{"formula": "rhombohedral SrNpBr6", "sg": "R-3, rhombohedral", "xc": "r2SCAN+rVV10", "nearest neighbours (Np–Br) [Å]": 2.76, "nearest neighbours (Sr–Br) [Å]": 3.05}
{"formula": "monoclinic Na2Tl3InBr6", "sg": "C2/m, monoclinic", "xc": "r2SCAN+rVV10", "nearest neighbours (Na–Br) [Å]": 2.93, "nearest neighbours (Tl–Br) [Å]": 3.17, "nearest neighbours (In–Br) [Å]": 3.19}
{"formula": "monoclinic RbSrNbO4", "sg": "P21/m, monoclinic", "xc": "r2SCAN", "mean electron effective mass [m_e]": 0.63}
{"formula": "ScZrTa2C4", "sg": "I4/mmm", "xc": "r2SCAN", "states at the Fermi level per eV per atom of its element (Sc 3d)": 0.10, "states at the Fermi level per eV per atom of its element (Zr 4d)": 0.16, "states at the Fermi level per eV per atom of its element (Ta 5d)": 0.27, "states at the Fermi level per eV per atom of its element (C 2p)": 0.15}
{"formula": "tetragonal NbPd15Sn4", "sg": "P4/mmm, tetragonal", "xc": "r2SCAN", "resistivity times mean free path along worst axis [×10⁻¹⁶ Ω m²]": 144}
{"formula": "ScZr4N5", "sg": "I4/m", "xc": "r2SCAN", "resistivity times mean free path along worst axis [×10⁻¹⁶ Ω m²]": 10.0}
{"formula": "triclinic C24H28N2O6", "sg": "P-1, triclinic", "xc": "r2SCAN+rVV10", "energy above hull [meV/atom]": 159, "cohesive energy [eV/atom]": 4.88, "density [g/cm³]": 1.41}
{"formula": "rhombohedral Na4NiMn3S8", "sg": "R-3m, rhombohedral", "xc": "r2SCAN", "mean Bader basin volume (Na) [Å³]": 9.0, "mean Bader basin volume (Ni) [Å³]": 10.6, "mean Bader basin volume (Mn) [Å³]": 9.8, "mean Bader basin volume (S) [Å³]": 26.4}